Computed values

According to r2SCAN, hexagonal Ca2YZn6 (space group P6/mmm) has an absorption of a small sphere in water (400 to 700 nm) of 41 μm²/μm³ and an absorption of a small sphere in water (700 to 1350 nm) of 4.1 μm²/μm³. At the r2SCAN+U level, monoclinic Li2CoCl4 (space group P2/m) shows a shear modulus of 17.5 GPa, a Young's modulus of 43.4 GPa, a Poisson ratio of 0.24, a density of 2.67 g/cm³, a hydrostatic bulk modulus of 27.4 GPa and a universal anisotropy index of 0.32. According to r2SCAN+rVV10, monoclinic C14H14S2 (space group P2_1) has an energy above hull of 123 meV/atom, a cohesive energy of 4.92 eV/atom and a density of 1.35 g/cm³. According to r2SCAN, tetragonal Ag3ZnGa12 (space group P4/mmm) has an electrons per atom (filled shells, Ga 4p) of 2.0 and a band centre from the Fermi level (filled shells, Ga 4p) of -4.33 eV. According to r2SCAN, Pa2IrS6 (space group P21/c) has a net moment of 0.11 μB/atom. According to r2SCAN, hexagonal YNb2B6 (space group P6/mmm) has an interband ε2 (0.5 eV) of 58, an interband ε2 (0.75 eV) of 31, an interband ε2 (1 eV) of 23, an interband ε2 (1.25 eV) of 18, an interband ε2 (1.5 eV) of 17 and an interband ε2 (2 eV) of 17. At the r2SCAN with spin–orbit coupling level, triclinic Cs2NaIF6 (space group P-1) shows a valence spin splitting of 0.00 meV, a valence spin splitting coefficient α of 0.00 eV Å, a conduction spin splitting of 0.00 meV and a conduction spin splitting coefficient α of 0.00 eV Å. At the r2SCAN shifted to the HSE06 gap level, monoclinic NaLa(NH2)4 (space group Cc) shows an onset of direct absorption at 1 per μm of 4.57 eV, a theoretical onset above band gap of 0.44 eV, an onset of direct absorption at 10 per μm of 5.32 eV, a direct absorption at 589 nm of 0.00 per μm and an efficiency of an ideal solar cell 0.5 μm thick by direct absorption of 0.0 %.